compound  space group  system  method  cell volume per atom [Å³ per atom]
C₄H₅Cl₃O₃  P1̄  at 6 GPa  HSE06+D3  10